Simulation summary

Formula	Space group	System	Functional	Remark	Result
the reaction AlH(N(CH3)2)* → AlH* + N(CH3)2* on Al/Cu-terminated η2-CuAl(001) (axes b < c < a)	-	-	harmonic transition-state theory on optB88-vdW//rev-vdW-DF2	the same calculation in rev-vdW-DF2 missed its lab check on barriers	log10 of the rate constant of the forward reaction in s⁻¹ at 200 °C 2.3; log10 of the rate constant of the forward reaction in s⁻¹ at 300 °C 4.2; log10 of the rate constant of the forward reaction in s⁻¹ at 400 °C 5.5; log10 of the backward rate constant in site⁻¹ s⁻¹ at 300 °C and unit coverages 6.7
CH3OH* → CH2OH* + H* on Mo(321) already carrying 6.3 × 10¹⁴ I adatoms/cm²	-	1.11 nm² cell	harmonic transition-state theory on r²SCAN+rVV10//rev-vdW-DF2	the same calculation in rev-vdW-DF2 missed its lab check on clean surfaces' barriers; the layer rearranges into a higher form than its reference, and a lower one may exist	log10 of the rate constant of the forward reaction in s⁻¹ at 200 °C 2.2; log10 of the rate constant of the forward reaction in s⁻¹ at 300 °C 4.0; log10 of the rate constant of the forward reaction in s⁻¹ at 400 °C 5.2; log10 of the backward rate constant in site⁻¹ s⁻¹ at 300 °C and unit coverages 2.9; log10 of the reactive sticking probability at 300 °C, assuming no blocking by the layer -5.4
beta-Si3N4	P63/m	P on Si's site next to a vacancy of N, on the N site with 3 Si neighbours at a mean 1.74 Å, net spin 1 μB at charge +1 and 0 μB at charge 0	DD-r²SCAN	one charge is never the lowest (negative U)	(+/0) charge transition level above the VBM 2.14 eV; donor ionization energy (+/0) 4.81 eV
RhCp(CO)2 adsorbed on Rh(211) precovered with 7.9 NH per nm²	-	1.78 nm² cell	RPBE//rev-vdW-DF2	the same calculation in rev-vdW-DF2 missed its lab check on clean surfaces; an adsorbate's ring lies on the surface, and has nearly left its metal	binding energy to the surface (negative if bound) -0.06 eV
hydroxylated monoclinic HfO2(-111), with 2.3 terminal OH and 2.3 bridging OH per nm²	-	loss peak (mostly the O-H stretch of OH bonded to Hf) in the infrared difference spectrum (after less before, reacting groups only, field normal to the surface, 20 cm-1 line width) of the step O-H* + AlMe3 → O-AlMe2* + CH4, 1.3 nm² cell	r²SCAN+rVV10	such values missed their lab check in r2SCAN+rVV10; the product may have lower forms	harmonic vibrational frequency 3809 cm-1
Cl-passivated 2×1 Si(100) surface with each dimer atom capped by a single Cl	-	recoil ejection of Si from the surface, kick along the outward normal to the Si atom, which has 4 Si-Si bonds to the surface and lies 3.15 Å below the highest atom, 1.18 nm² cell at 0 K, one trajectory after a recoil of 13.44 eV	r²SCAN molecular dynamics	-	mag. moment on the Si (atomic spheres, 203.5 fs) 0.57 Bohr magnetons
Ti(CH3)Cl3* → Ti(CH2)Cl3* + H* on the Al-terminated Al3Ti(110) surface	-	-	optB88-vdW//rev-vdW-DF2	this method puts whole depositions too far uphill	surface reaction energy ΔE, each adsorbate in its own cell 0.45 eV
the aqueous cleavage of the Ge-O bond of GeH2(GeH3)-OH (a cluster model of germanium) by acid hydrolysis with H3O⁺	-	3 further explicit waters, etchant at 1 mol/L, associative path	ωB97M-V/C-PCM//B3LYP-D4	this method missed its lab check; rough, as its top isn't a saddle	ΔG‡ at 25 °C (maximum rise in G from the reactants or any prior minimum) 42.5 kJ mol⁻¹; log10 of the reaction rate per bond in 1/s from the Eyring equation at 25 °C with 1 M etchant 5.3
N dangling bond backed by three Ga, with the N replaced by O, near the Al2O3/GaN(0001) interface	-	1.3 Å into the GaN from interface 2, the N face, (000-1), of GaN against Al2O3	HSE06	one site in one model	distance from the O atom to its nearest bonded neighbor, Ga, in the 0 charge state 1.902 angstrom
rupture of the Si-N bond between SiF2 and NH in ring SiF2NH(SiH2NH)3 (cluster model of silicon nitride) by HF with H3O⁺ in water	-	3 further explicit waters, etchant at 1 mol/L, its parts already together, associative path	r²SCAN-D4/SMD//B3LYP-D4	this method missed its lab check; in ωB97M-V/SMD it lies below a neighboring minimum, so is no barrier from that side	relative free energy of the second transition structure (H transfer) at 25 °C, with the sum of the isolated reactants set to zero -12.3 kJ mol⁻¹
O-site Cl dopant in amorphous InGaZnO (In/Ga/Zn = 2/1/1)	-	at an O site originally bonded to In at 2.02 Å, In at 2.06 Å, In at 2.12 Å	HSE06 (relaxed in HSE06)	a learned potential made the glass; not checked against measurements; one site in one model	Fermi level, counted upwards from the conduction band minimum, at which the ion takes two electrons and parts into a neutral O vacancy and a distant ion (charge +1) 0.30 eV
step in which adsorbed CH3 and adsorbed O react to give adsorbed CH2 and adsorbed OH on Ir(100)	-	-	harmonic transition-state theory on rev-vdW-DF2	this method missed its lab check on barriers; a lower minimum lies just before the saddle	200 °C forward rate constant per site at unit coverages, log10(k/s⁻¹) 5.8; 300 °C forward rate constant per site at unit coverages, log10(k/s⁻¹) 7.0; 400 °C forward rate constant per site at unit coverages, log10(k/s⁻¹) 7.9
amorphous oxide with a metal composition of In:Ga:Zn = 1:4:1	-	Zn atom (neighbours O at 2.02, 2.03, 2.06, 2.07 and 2.14 Å; nearest metal Ga at 2.72 Å), defect-free, quenched sample 5	r²SCAN ΔSCF	not checked against measurements; a learned potential made the glass	Zn 2p binding energy relative to the average for zinc in the defect-free film -0.43 eV
initially bare m-WO3(001) after adsorption of 2.8 HF/nm²	-	1.08 nm² cell	r²SCAN+rVV10	-	E_HOMO of the slab's top half (vs. vacuum level) -8.43 eV; E_LUMO − E_vac for the upper half of the slab -6.32 eV
wurtzite AlN alloyed with Mg and Ti at 8.33% and 8.33% of the cation sites, respectively	-	(0001) film at -2% biaxial strain, one quasi-random Al40Mg4Ti4N48 cell, uniform polarization reversal through the layered hexagonal structure	r2SCAN	the same calculation in r2SCAN+rVV10 missed its lab check; real films switch at far lower fields	theoretical intrinsic coercivity from the steepest slope of the polarization-reversal path, forward 39.2 MV/cm; Ec,int from the path's maximum slope, backward direction 38.0 MV/cm
gas-phase ligand exchange Sc(N(CH3)2)3 + Zn(C2H5)2 → Sc(N(CH3)2)2(C2H5) + Zn(N(CH3)2)(C2H5)	-	-	collision-limit rate theory on ωB97M-V//ωB97X-D3(BJ)	not checked against measurements; no saddle was found, and the real rate may be far lower	upper bound on log10(k∞/cm³ molecule⁻¹ s⁻¹) at 100 °C -19.0; upper bound on log10(k∞/cm³ molecule⁻¹ s⁻¹) at 200 °C -16.7; upper bound on log10(k∞/cm³ molecule⁻¹ s⁻¹) at 300 °C -15.2; upper bound on log10(k∞/cm³ molecule⁻¹ s⁻¹) at 400 °C -14.2
amorphous Ga-Zn mixed oxide with a molar Ga-to-Zn ratio of 1:1	-	O atom (bonded to 2 Ga and 1 Zn at 1.82 to 1.94 Å), defect-free, quenched sample 8	HSE06 on r²SCAN geometries	such values missed their lab check; a learned potential made the glass	C_Q(¹⁷O) 5.71 MHz
amorphous In-Zn mixed oxide with a molar In-to-Zn ratio of 1:5	-	Zn atom (bonded to 4 O; 3.47 Å from the defect) at interstitial H (charge -1; as H on metal; nearest metals Zn at 1.6 Å, Zn at 1.6 Å, Zn at 2.6 Å, Zn at 2.7 Å and Zn at 2.9 Å)	LAK on r²SCAN geometries	such values missed their lab check; a learned potential made the glass; the structure isn't a minimum in HSE06; usually not the lowest form at this charge; includes a lasting rearrangement of the glass	⁶⁷Zn quadrupole coupling constant (C_Q) 23.3 MHz
TS of the ligand exchange SnH(CH3)3(g) + AlH3(g) → SnH2(CH3)2(g) + AlH2(CH3)(g)	-	singlet path	ωB97X-D3(BJ)	-	r(Al–C) for the bond being formed 2.08 angstrom; MBO(Al···C) for the bond being formed 0.69
IGZO (InGaZnO4)	P2/m, no. 10	Sn incorporated on the Ga sublattice neighboring Li incorporated on the Zn sublattice, Ga and Zn ordered in rows, charge +1, spin 1/2, about C1 symmetry, nucleus: Ga with 5 O at 1.85 to 2.12 Å, 1.97 Å from the atom with the most spin	DD-PBE0 on HSE06 geometries	the isotropic part lacks core polarization	A_iso(⁶⁹Ga) -64.8 MHz; b(⁶⁹Ga) (axial hf term, A∥ = a + 2b) -1.05 MHz
rutile TiO2	P42/mnm	vanadium (V, which isn't a vacancy) on Ti's site, charge -1, spin 1, about D2h symmetry, nucleus: Ti with 6 O at 1.89 to 2.00 Å, 2.92 Å from the atom with the most spin, mean of 2 alike	r²SCAN on HSE06 geometries	hardly checked against measurements for such a metal; in a test radical the isotropic part was over 25% off the all-electron value	isotropic part of the ⁴⁷Ti hyperfine tensor -1.29 MHz; axial component of the ⁴⁷Ti hyperfine tensor, (A∥ − a_iso)/2 -0.02 MHz
alpha-quartz germanium dioxide	-	Ge vacancy, net spin 0 μB at charge 0 and 1 μB at charge -1, in a metastable form at charge 0	r2SCAN	a lower electronic state was found; it has rearranged away from the named sites; one charge is never the lowest (negative U); from an extrapolated curve; such values missed their lab check	lattice relaxation energy in charge state -1, starting from the relaxed structure of charge state 0 3.44 eV
aqueous [WO2(C2H2O3)(OH)]⁻	-	distorted square pyramidal, singlet, ligand bound by 1 alcohol O and 1 carboxyl O; ligand, in any protonation state: glycolate	ωB97M-V/SMD//B3LYP-D4 with no outer waters	-	bond order (Wiberg) of W with the ligand's alcohol O 0.75; WBI(W–O_carboxyl) 0.40; W–O(oxo) Wiberg bond order 1.61; Wiberg bond order of the W–hydroxide bond 0.78
the gas-phase abstraction SiH2I2 + CF3 → SiHI2 + CHF3	-	-	PBE0-D3(BJ)//ωB97X-D3(BJ)	-	enthalpy of reaction at 298 K -80.9 kJ mol⁻¹